With optB88-vdW//rev-vdW-DF2, we obtain for CH3CH(CH3)NC(CH3)N adsorbed on the Co/Si-terminated CoSi(100) surface (remark: the same calculation in rev-vdW-DF2 missed its lab check) a formation energy (gas-phase references: CH4, NH3, H2) of 3.38 eV.
Calculations on SiH2OC(CF3)(CHC(CF3)(O)) on the (0001) surface of ruthenium with rev-vdW-DF2 (remark: this method missed its lab check) yield a formation energy relative to H2O(g), CH4(g), SiH4(g), HF(g) and H2(g) of 5.57 eV.
Calculations on V_O in amorphous In-Ga-Zn-O (In:Ga:Zn = 1:1:2 at. ratio) (mean over 5 sites with 1 In + 1 Ga + 2 Zn around the O site, Fermi level at the conduction band minimum, against ½O2) with hybrid DFT (HSE06) (remark: a learned potential made the glass; not checked against measurements) yield an energy required to form the defect in charge state +2 of 3.60 eV.
Calculations on N on O's site in amorphous InGaZnO4 (at an O site originally bonded to Ga at 1.86 Å, In at 2.17 Å, Zn at 2.18 Å, Zn at 2.19 Å, Fermi level at the conduction band minimum, against ½N2 and ½O2) with HISS (remark: a learned potential made the glass; not checked against measurements, and a related check on crystals missed; a single hole may be bound too weakly; one site in one model) yield an energy required to form the defect in charge state 0 of 4.49 eV.
With hybrid DFT (HSE06), we obtain for oxygen vacancy near the a-HfO2/a-InGa3Zn2O8 interface (at a depth of 4.4 Å in amorphous HfO2 from interface 1, 3-fold coordinated by Hf, EF = E_VBM of a-InGa3Zn2O8, relative to molecular O2) (remark: one site in one model; the defect moves or rebonds away from this site; a lower structure may be missing; not checked against measurements) a formation energy of the +2 charge state of -3.83 eV.
Calculations on cyclo-[CH2CH2CHCHCH] on Si-terminated NiSi2(111) with RPBE//rev-vdW-DF2 (remark: the same calculation in rev-vdW-DF2 missed its lab check) yield a formation energy referenced to gas-phase CH4 and H2 of 5.63 eV.
Calculations on fluorine incorporated in place of oxygen in an amorphous oxide of In, Ga and Zn in the atomic ratio 2:3:1 (O site with bonds to Ga (1.85, 2.02 Å) and In (2.09 Å) before defect formation, εF at the CBM, μ = ½E(F2) and ½E(O2)) with DFT (r2SCAN) (remark: a learned potential made the glass; not checked against measurements; one site in one model; in a larger cell the conduction band may take its electrons) yield an energy required to form the defect in charge state -1 of 1.00 eV.
Calculations on AlHI on Al-terminated γ-TiAl(110) with optB88-vdW//rev-vdW-DF2 (remark: the same calculation in rev-vdW-DF2 missed its lab check; some starts fell apart, so it may be short-lived) yield a formation energy from bulk Al and gaseous HI of -2.15 eV.
With optB88-vdW//rev-vdW-DF2, we obtain for Ir(CO)2 on the (211) surface of iridium (remark: the same calculation in rev-vdW-DF2 missed its lab check) a ΔE_form (ref. Ir(s), CH4(g), H2O(g), H2(g)) of 1.34 eV.
With RPBE//rev-vdW-DF2, we obtain for Ni(CO) on the (111) surface of nickel (remark: the same calculation in rev-vdW-DF2 missed its lab check) a ΔE_form (ref. Ni(s), CH4(g), H2O(g), H2(g)) of 2.44 eV.
With hybrid DFT (HSE06), we obtain for C on Si's site near the interface of SiO2 on 4H-SiC(1-100) (2.8 Å into the 4H-SiC from interface 1, at a site bonded to 4 C, Fermi level at the VBM of 4H-SiC, against graphite and Si) (remark: one site in one model; not converged with the cell's size; not checked against measurements) a formation energy of the -2 charge state of 11.00 eV.
With HISS, we obtain for interstitial H near the interface of Al2O3 on As-terminated In0.5Ga0.5As(001) (9.2 Å into the In0.5Ga0.5As from interface 1, the upper As-terminated (001) face of In0.5Ga0.5As against Al2O3, bonded to 1 As + 1 In at charge +1, bonded to 1 Ga at charge -1, Fermi level at the VBM of In0.5Ga0.5As, against H2 molecules) (remark: one site in one model; its depth differs with its charge; not checked against measurements) a formation energy of the -1 charge state of 2.43 eV.
With optB88-vdW//rev-vdW-DF2, we obtain for Ta(N(CH3)2)2(NH2) adsorbed on N-terminated ε-TaN(10-11) (remark: the same calculation in rev-vdW-DF2 missed its lab check) a ΔE_form (ref. Ta(s), CH4(g), NH3(g), H2(g)) of -0.64 eV.
Calculations on oxygen interstitial (O_i) in amorphous In-Ga oxide with In:Ga = 1:1 (at a site where it rests at charge 0 as a peroxide ion, with O bonded to Ga at 1.93 Å, and O bonded to Ga at 1.87 Å, Ga at 1.91 Å, Fermi level at the conduction band minimum, against ½O2) with DD-PBE0 (remark: a learned potential made the glass; not checked against measurements, and a related check on crystals missed; one site in one model) yield an energy required to form the defect in charge state 0 of 1.37 eV and an energy required to form the defect in charge state -2 of -1.38 eV.
With r²SCAN+rVV10//rev-vdW-DF2, we obtain for SiF3* on the Ni-terminated δ-Ni2Si(100) surface (axes b < a < c) (remark: the same calculation in rev-vdW-DF2 missed its lab check) a formation energy (gas-phase references: HF, SiH4, H2) of -5.18 eV.
With r²SCAN+rVV10//rev-vdW-DF2, we obtain for atomic O adsorbed on Si-terminated tetragonal MoSi2(112) precovered with 12.1 O per nm² (1.24 nm² cell) (remark: the same calculation in rev-vdW-DF2 missed its lab check on clean surfaces; the surface itself rearranges; the layer rearranges into a higher form than its reference, and a lower one may exist; the layer has a lower arrangement that the search missed; may include a further rebuilding of the surface) a formation energy referenced to gas-phase H2O and H2 of -0.99 eV and a shift in adsorption energy vs. the clean surface (positive if weaker) of -0.10 eV.